Simulation summary

hafnium tungsten nitride (HfWN) in Cm, monoclinic, +3.38% [100]/[001] shear strain | PBE | mean nearest-neighbour distance: 2.130 Å | minimum first-shell coordination distance d_min of W: 2.088 Å | longest W bond length in the first coordination shell: 2.220 Å
Cr2HfCN2 in I4/mmm, tetragonal, +6.75% [110]/[001] shear strain | PBE (remark: not the ground state) | mean nearest-neighbour distance: 2.056 Å | minimum first-shell coordination distance d_min of N: 1.998 Å | longest N bond length in the first coordination shell: 2.347 Å
intermetallic Cu2NiSn in Pm, monoclinic, +1.5% [001]/[010] shear strain | LDA | mean nearest-neighbour distance: 2.545 Å | minimum first-shell coordination distance d_min of Ni: 2.522 Å | longest Ni bond length in the first coordination shell: 2.802 Å
hafnium titanium vanadium oxide (HfTi2VO8) in P-4m2, tetragonal, +3.6% biaxial strain parallel to (001), zero out-of-plane strain | PBEsol | mean nearest-neighbour distance: 1.969 Å | minimum first-shell coordination distance d_min of V: 1.907 Å | longest V bond length in the first coordination shell: 2.002 Å
HgSiCSe, ultrathin sheet, biaxial in-plane strain ε = +6% | PBE | mean nearest-neighbour distance: 2.139 Å | vertical distance between the top and bottom atoms: 3.150 Å | minimum first-shell coordination distance d_min of Hg: 2.365 Å | longest Hg bond length in the first coordination shell: 2.365 Å
hafnium niobium vanadium oxide (HfNbV2O8) in C2/m, monoclinic, +2.4% biaxial strain parallel to (100), zero out-of-plane strain | PBE | mean nearest-neighbour distance: 2.019 Å | minimum first-shell coordination distance d_min of Nb: 2.010 Å | longest Nb bond length in the first coordination shell: 2.055 Å
ordered In0.5Ga0.5S0.5Se0.5, ultrathin sheet, biaxial in-plane strain ε = -1% | r2SCAN | mean nearest-neighbour distance: 2.492 Å | vertical distance between the top and bottom atoms: 5.031 Å | minimum first-shell coordination distance d_min of Ga: 2.393 Å | longest Ga bond length in the first coordination shell: 2.621 Å
ordered Pb3Cd0.5Zn0.5Se4 in P2/m, monoclinic, +3% biaxial strain parallel to (001), zero out-of-plane strain | PBE | mean nearest-neighbour distance: 2.860 Å | minimum first-shell coordination distance d_min of Zn: 2.462 Å | longest Zn bond length in the first coordination shell: 2.462 Å
Nb3TaO8 in C222, +0.75% shear strain between [100] and [001] | PBEsol | mean nearest-neighbour distance: 1.988 Å | minimum first-shell coordination distance d_min of O: 1.958 Å | longest O bond length in the first coordination shell: 2.212 Å
SnCdO2 in P4/nmm, on the lattice of SnGeO2 | rev-vdW-DF2 | mean nearest-neighbour distance: 2.165 Å | avg. NN distance at the Cd site (4 neighbors): 2.247 Å
yttrium gallium aluminum nitride (YGaAlN3) in Cm, monoclinic, +1.5% axial strain along [001] at fixed cross-section | PBE | mean nearest-neighbour distance: 1.991 Å | minimum first-shell coordination distance d_min of N: 1.909 Å | longest N bond length in the first coordination shell: 2.013 Å
tantalum vanadium nitride (TaVN2) in P-6, hexagonal, +5.4% [1-100]/[11-20] shear strain | PBEsol | mean nearest-neighbour distance: 1.966 Å | minimum first-shell coordination distance d_min of V: 1.884 Å | longest V bond length in the first coordination shell: 2.106 Å
dysprosium lanthanum ruthenium carbide (DyLaRu6C4) in P6/mmm, hexagonal, +3.6% biaxial strain parallel to (11-20), zero out-of-plane strain | PBE | mean nearest-neighbour distance: 2.330 Å | minimum first-shell coordination distance d_min of C: 2.178 Å | longest C bond length in the first coordination shell: 2.281 Å
zirconium vanadium nitride (ZrV2N3) in I4/mmm, tetragonal, cell parameters taken from ZrTi2N3 | PBEsol | mean nearest-neighbour distance: 2.026 Å | avg. NN distance at the V site (6 neighbors): 2.170 Å
tantalum nitride (TaN) in P-6m2, hexagonal, cell parameters taken from WN | PBE | mean nearest-neighbour distance: 2.205 Å | avg. NN distance at the Ta site (6 neighbors): 2.205 Å
L12 PtNi3, cell parameters taken from MnNi3 | PBE | mean nearest-neighbour distance: 2.521 Å | avg. NN distance at the Pt site (12 neighbors): 2.521 Å